DFT results

Formula	Symmetry	Theory	Remark	Mixing energy relative to Fr2Sb3 and Fr2As3 in the Fmmm structure [meV per atom]
Fr2SbAs2	C2/m	LAK	doubtful: it includes the strain energy of another functional's geometry	18.88